Simulation summary

short-circuited W(110)/Hf0.5Zr0.5O2(001)/W(110) capacitor with a polar Pca2_1 film, 8 cation planes thick, ordered alloy, bcc W strained to fit the film, abrupt single-domain model, polarization counted from cubic fluorite, with 1/2 O added and 1/2 H added for each outermost cation at its top interface, polarized away from the top interface by r2SCAN+rVV10 (remark: not checked against measurements) => Δ(E_CBM − EF) at the top interface relative to the stoichiometric termination 0.05 eV
short-circuited Mo(110)/Hf0.5Zr0.5O2(001)/Mo(110) capacitor with a polar Pca2_1 film, 8 cation planes thick, ordered alloy, bcc Mo strained to fit the film, abrupt single-domain model, polarization counted from cubic fluorite, with 1/2 O removed for each outermost cation at its top interface, polarized toward the top interface by PBEsol on r2SCAN+rVV10 geometries (remark: not checked against measurements) => Δ(E_CBM − EF) at the top interface relative to the stoichiometric termination -0.37 eV